Calculated properties

Formula & Symmetry & System & Theory & Remark & Result \\
\hline
zirconium disilicide & Cmcm, orthorhombic & Rh_Si, most stable of the symmetry-inequivalent sites & r²SCAN & not checked against measurements & Rh impurity formation energy, referenced to bulk Rh and bulk Si -0.48 eV \\
3C-silicon carbide & - & Mn_Si, neutral defect with 3 unpaired electrons, concentration 1 × 10²⁰ cm⁻³ & HSE06 (partly with r2SCAN force constants) + T-matrix and Boltzmann transport & the same calculation in r2SCAN missed its lab check; leaves out scattering by the defect's spin or reorientation; rough, as its electronic state depends on the k-points; rough, as a distortion around the defect is nearly unstable & κ_L at 200 K 82.2 W/mK; κ_L at 400 K 79.3 W/mK; κ_L at 600 K 66.3 W/mK \\
polar orthorhombic (Pca21) HfO2 with Y on 6.25% of the cation sites and Mo on 3.12% of the cation sites & - & stress-free, one quasi-random Hf29Y2MoO64 cell & PBEsol & not checked against measurements & Hill-averaged bulk modulus 207 GPa; modulus of rigidity (Hill average) 107 GPa \\
cubic Sc2O3 & Ia-3 & Mg on Sc's site, on the Sc site with 6 O neighbours at a mean 2.12 Å, net spin 2 μB at charge +1 and 1 μB at charge 0 & HISS & the same atoms are lower as another defect; such values missed their lab check & vertical PL energy, conduction band electron captured by the defect at q = +1 4.06 eV; vertical valence-band-to-defect transition energy, initial charge +1 2.59 eV \\
wurtzite GaN & P63mc & interstitial W, charge +2, spin 1, about Cs symmetry, nucleus: Ga with 4 N at 1.92 to 1.97 Å, 3.29 Å from the atom with the most spin, mean of 2 alike & r2SCAN on HSE06 geometries & - & Voronoi spin population of the atom 0.011 electrons \\
gaseous Ga2(C5H12N3)2(NMe2)4 (C5H12N3 has SMILES CN(C)C(=[N-])N(C)C) & - & from the crystal with space group P-1, 2 formula units per primitive cell, hypothetical packing copied from the Al analogue, an ordered model of a disordered crystal & rev-vdW-DF2 & - & total dipole moment 0.02 D; average gallium–nitrogen bond length 1.935 Å \\
SiH2I2* dissociation to SiH2I* + I* on the (111) face of Si-terminated CoSi2 carrying 6.3 CH2CHCH2 per nm² & - & 1.12 nm² surface supercell & r2SCAN+rVV10//rev-vdW-DF2 & the same calculation in rev-vdW-DF2 missed its lab check on clean surfaces' barriers; the surface itself rearranges; the layer rearranges into a higher form than its reference, and a lower one may exist; the search may have missed a lower arrangement of the layer; a lower path may have been missed; no saddle, and the path may rise further & proposed-path peak energy vs. separately adsorbed products 0.65 eV \\
HCOO on the (0001) surface of ruthenium precovered with 2.0 CH2CHCHCH2 species per nm² & - & 1.02 nm² surface supercell & rev-vdW-DF2 & - & smallest bond length between O of the adsorbate and Ru of the surface 2.14 Å; maximum O-C bond length within the adsorbate 1.27 Å; C-H bond length of the adsorbed species 1.11 Å \\